tetragonal (P42/nmc) ZrO2 with Gd on 3.12% of the cation sites and Nb on 3.12% of the cation sites, stress-free, one quasi-random Zr30GdNbO64 cell by r2SCAN+rVV10 (remark: not checked against measurements; 4f levels left out) => calculated band-gap energy (counting any defect levels) 3.9 eV
tetragonal (P42/nmc) ZrO2 with Mo on 6.25% of the cation sites and compensating vacancies on 3.12% of the cation sites, stress-free, one quasi-random Zr29Mo2O64 cell by HSE06 on r2SCAN+rVV10 geometries (remark: not checked against measurements) => calculated band-gap energy (counting any defect levels) 3.5 eV
polar orthorhombic (Pca21) Hf0.5Zr0.5O2, (011) film at +1% biaxial strain, one quasi-random Hf16Zr16O64 cell by r2SCAN+rVV10 (remark: not checked against measurements) => calculated band-gap energy 4.5 eV
monoclinic Hf₀.₅Zr₀.₅O₂, space group P21/c, with Si substituted on 6.25% of the cation sublattice, epitaxially strained to the (001) plane of the polar phase at -2% biaxial strain, in its own lowest-energy orientation, single Hf₁₅Zr₁₅Si₂O₆₄ SQS by HSE06 on r2SCAN+rVV10 geometries (remark: not checked against measurements; the monoclinic phase is strongly distorted) => calculated band-gap energy (counting any defect levels) 5.7 eV
C-substituted Pbca Hf₀.₅Zr₀.₅O₂ (antipolar orthorhombic), C/(all cations) = 12.5%, cell and ions relaxed to zero stress, single Hf₁₄Zr₁₄C₄O₆₄ SQS cell by r2SCAN meta-GGA (remark: not checked against measurements) => calculated band-gap energy (counting any defect levels) 3.7 eV
AlN:Sc (layered hexagonal, planarity enforced, 16.7% of all cation sites, alternate (0001) planes doped), relaxed lattice, Al₄₀Sc₈N₄₈ simulation cell by HSE06 on r2SCAN+rVV10 geometries (remark: this method missed its lab check) => calculated band-gap energy (counting any defect levels) 3.8 eV
Si-doped Pbcn HfO₂ (6.25 cat.% Si), epitaxially strained to the (001) plane of the polar phase at +3% biaxial strain, in its own lowest-energy orientation, single Hf₃₀Si₂O₆₄ SQS by DFT (PBEsol) (remark: not checked against measurements) => calculated band-gap energy (counting any defect levels) 4.6 eV
anatase TiO₂ with 1 Ti replaced by Sn in a supercell of 8 formula units, pseudomorphic (101) layer, equibiaxial strain 0%, crystal symmetry P4̄2m by DD-PBE0 on r2SCAN+rVV10 geometries (remark: not checked against measurements) => calculated band-gap energy 3.6 eV
charge-compensated La-doped tetragonal Hf₀.₇₅Zr₀.₂₅O₂ (P42/nmc) with La on 6.25% of cation sites and vacancies on 1.56% of O sites, cell and ions relaxed to zero stress, single Hf₂₃Zr₇La₂O₆₃ SQS cell by DFT (PBEsol) (remark: not checked against measurements; the tetragonal cell is distorted, and is tetragonal only on average) => calculated band-gap energy (counting any defect levels) 4.1 eV
Ge-alloyed polar Pca2₁ Hf₀.₅Zr₀.₅O₂ with Ge on 6.25% of cation sites, (111) film with ε_xx = ε_yy = 0% in the film plane, one Hf₁₅Zr₁₅Ge₂O₆₄ SQS supercell, homogeneous reversal, former spacer layers carrying the polarization afterwards and former polar layers acting as spacers by HSE06 on r2SCAN+rVV10 geometries (remark: another path to the same state is lower) => calculated band-gap energy (at the transition state) 5.8 eV
Ruddlesden-Popper Ba₂O₄Sn in I4/mmm by r2SCAN+rVV10 (remark: this method missed its lab check) => calculated band-gap energy 3.5 eV
monoclinic (P21/c) HfO2 with Y on 6.25% of the cation sites and compensating vacancies on 1.56% of the O sites, stress-free, one quasi-random Hf30Y2O63 cell by DFT-LDA (remark: not checked against measurements) => calculated band-gap energy (counting any defect levels) 3.5 eV